With r2SCAN, we obtain for NaMnSb [P4/nmm] an abs(CQ) for Mn of 7.98 MHz, a Mn NQR frequency ν_NQR (highest line) of 2.39 MHz, an electric field gradient (EFG) Vzz at antimony nuclei of -2.21 ×10²¹ V/m², an EFG asymmetry (Sb) of 0.00, an abs(CQ) for Sb of 29.0 MHz and a Sb NQR frequency ν_NQR (highest line) of 8.71 MHz. Calculations on Ba2Au7In [P-4m2] with r2SCAN yield a number of electrons in occupied 5p states per Ba atom of 6.0, a Ba 5p-band center vs. EF (occupied states) of -13.71 eV, a number of electrons in occupied 5d states per Au atom of 9.8, an Au 5d-band center vs. EF (occupied states) of -4.28 eV, a number of electrons in occupied 5s states per In atom of 1.6 and an In 5s-band center vs. EF (occupied states) of -5.25 eV. With r2SCAN, we obtain for Y5Ir4Pd [P4/mmm] a number of electrons in occupied 4d states per Y atom of 2.1, an Y 4d-band center vs. EF (occupied states) of -2.85 eV, a number of electrons in occupied 5d states per Ir atom of 8.1, an Ir 5d-band center vs. EF (occupied states) of -2.61 eV, a number of electrons in occupied 4d states per Pd atom of 9.3 and a Pd 4d-band center vs. EF (occupied states) of -3.29 eV. Calculations on YNi2Sb [P6_3/mmc] with HSE06 yield a maximum absolute local magnetic moment on Ni (atomic-sphere integration) of 0.33 μ_B. Calculations on Sr3Rh4Sn4 [I-43m] with r2SCAN yield a 400–700 nm absorption cross section per volume of a sphere in water in the small-particle limit of 21 μm²/μm³ and a 700–1350 nm absorption cross section per volume of a sphere in water in the small-particle limit of 7.8 μm²/μm³. With r2SCAN, we obtain for Cs3Ca(AsO4)2 [C2/m] a net magnetization of 0.07 μB/atom. Calculations on Rh3CuGa4 [I4/mmm] with r2SCAN yield an absorptive part of the interband relative permittivity at 0.5 eV of 73, an absorptive part of the interband relative permittivity at 0.75 eV of 37, an absorptive part of the interband relative permittivity at 1 eV of 32, an absorptive part of the interband relative permittivity at 1.25 eV of 37, an absorptive part of the interband relative permittivity at 1.5 eV of 32 and an absorptive part of the interband relative permittivity at 2 eV of 15. Calculations on La2Ir4InSn3 [P-4m2] with r2SCAN yield a mean interband ε″ (800–2500 nm) of 31. Calculations on (H3O)Cl·H2O [P2_1/c] with r2SCAN+rVV10 yield a mean Bader basin volume V_Bader of O of 17.8 Å3, a mean Bader basin volume V_Bader of H of 1.7 Å3 and a mean Bader basin volume V_Bader of Cl of 31.4 Å3. Calculations on LaYZn2Ga2 [P-3m1] with r2SCAN yield a L* value of 75, a color coordinate a* of 0.00, a yellowness (b*) of 7 and a metric chroma C*ab of 7. With r2SCAN, we obtain for TiPd9Sb2 [P4/mmm] an unscreened Drude plasma energy of 3.10 eV, a minimum Drude plasma frequency over polarization directions of 2.36 eV, a plasmonic FOM (−Re ε/Im ε) at 633 nm of 0.03, a percentage of solar radiation absorbed by an opaque slab of 38 %, a visible light transmittance of a 10 nm film of 16 % and a width of the energy range where the principal components of Re ε differ in sign of 0.00 eV. With r2SCAN, we obtain for RhPt6Cu [P4/mmm] a μ_0M_s of 0.24 T and a degree of spin polarisation at the Fermi energy of -5 %.